DFT results

1. tetragonal Al2CoIr in No. 139, in the unit cell of CoNiAl2: GGA-PBEsol density of states within about 0.2 eV of the Fermi level 0.376 states/eV per atom
2. tetragonal Ca2Ge3InIr4 in No. 115: HISS density of states within about 0.2 eV of the Fermi level 0.306 states/eV per atom
3. orthorhombic Co3Ni2Rh in No. 38, +1.2% (001) biaxial strain: GGA-PBEsol density of states within about 0.2 eV of the Fermi level 0.914 states/eV per atom, spin polarisation near the Fermi level -57.29 %, largest spin moment on one atom 1.801 μB, energy relative to the unstrained cell 3.772 meV/atom, mean in-plane stress, positive in tension 4.762 GPa
4. NbMo in Pm-3m: r2SCAN meta-GGA density of states within about 0.2 eV of the Fermi level 0.551 states/eV per atom, mean Fermi velocity 8.779 10⁵ m/s, energy relative to the Imm2 structure -30.66 meV/atom
5. tetragonal Au4CuSn4 in No. 121: HSEsol density of states within about 0.2 eV of the Fermi level 0.384 states/eV per atom
6. CoPtO3 in Cmmm: WC density of states within about 0.2 eV of the Fermi level 0.527 states/eV per atom, spin polarisation near the Fermi level -81.35 %, largest spin moment on one atom 2.557 μB
7. hexagonal CoP2W in No. 194: HSE06 hybrid DFT density of states within about 0.2 eV of the Fermi level 0.339 states/eV per atom
8. tetragonal Ir2ScTi in No. 123: DFT-LDA density of states within about 0.2 eV of the Fermi level 0.575 states/eV per atom, mean Fermi velocity 4.253 10⁵ m/s
9. Ga2Al2N3P in R3m: DFT-LDA density of states within about 0.2 eV of the Fermi level 0.091 states/eV per atom
10. monoclinic Ag5Pd3 in No. 10, in the unit cell of Ag5Cu3: N12 density of states within about 0.2 eV of the Fermi level 0.353 states/eV per atom
11. Cr3Si-type GeV3: OFR2 density of states within about 0.2 eV of the Fermi level 1.472 states/eV per atom
12. monoclinic Cr2Pd3Pt5 in No. 6, magnetic moments reversed on every other (001) plane: vdW-DF2 density of states within about 0.2 eV of the Fermi level 1.218 states/eV per atom, largest spin moment on one atom 2.873 μB
13. Al4NP2Sb in P3m1, on the lattice of Ga4NP2Sb: mBEEF density of states within about 0.2 eV of the Fermi level 0.072 states/eV per atom
14. tetragonal Au2LaLi2 in No. 139, -0.8% (001) biaxial strain: GGA-PBEsol density of states within about 0.2 eV of the Fermi level 0.478 states/eV per atom, energy relative to the unstrained cell 0.752 meV/atom, mean in-plane stress, positive in tension -0.762 GPa
15. hexagonal AuSbZn in No. 186: GGA-PBEsol density of states within about 0.2 eV of the Fermi level 0.387 states/eV per atom
16. cubic BiCu3Se4 in No. 215: GGA-PBEsol density of states within about 0.2 eV of the Fermi level 0.594 states/eV per atom
17. cubic Ba2CoLaO6 in No. 225, -1% (001) biaxial strain: GAM density of states within about 0.2 eV of the Fermi level 0.632 states/eV per atom, spin polarisation near the Fermi level -99.04 %, largest spin moment on one atom 1.580 μB, energy relative to the unstrained cell 2.273 meV/atom, mean in-plane stress, positive in tension -2.105 GPa
18. BiAlPAs in Pmm2: SCAN density of states within about 0.2 eV of the Fermi level 0.257 states/eV per atom
19. cubic Bi2HgSn in No. 225, under 1.5 GPa pressure: HLE17 (remark: doubtful) density of states within about 0.2 eV of the Fermi level 0.658 states/eV per atom, mean Fermi velocity 8.020 10⁵ m/s
20. orthorhombic Al2CuPd6 in No. 69: GGA-PBEsol density of states within about 0.2 eV of the Fermi level 0.343 states/eV per atom, shear modulus (Hill average) 63.33 GPa, Young's modulus (Hill average) 170.4 GPa, Poisson's ratio (Hill average) 0.345, longitudinal speed of sound in a polycrystal 5.164 km/s, transverse speed of sound in a polycrystal 2.510 km/s
21. orthorhombic distrontium copper trioxide in No. 71, +3% (100) biaxial strain: BEEF-vdW density of states within about 0.2 eV of the Fermi level 0.138 states/eV per atom, energy relative to the unstrained cell 18.24 meV/atom, mean in-plane stress, positive in tension 6.228 GPa
22. monoclinic Ca2Sn2Zn in No. 12: HSE06 hybrid DFT density of states within about 0.2 eV of the Fermi level 0.178 states/eV per atom
23. orthorhombic AlCo3Mn2 in No. 65, -0.5% strain applied along the [001] axis: GGA-PBEsol density of states within about 0.2 eV of the Fermi level 0.441 states/eV per atom, spin polarisation near the Fermi level 89.18 %, largest spin moment on one atom 2.645 μB, energy relative to the unstrained cell 0.189 meV/atom, uniaxial stress, positive in tension -0.946 GPa
24. trigonal CoNi2Sn3 in No. 164, in the unit cell of CoNi2Al3: r2SCAN meta-GGA density of states within about 0.2 eV of the Fermi level 0.224 states/eV per atom, shear modulus (Hill average) 108.0 GPa, Young's modulus (Hill average) 300.3 GPa, elastic constant C11 623.0 GPa, elastic constant C12 390.0 GPa, elastic constant C13 360.9 GPa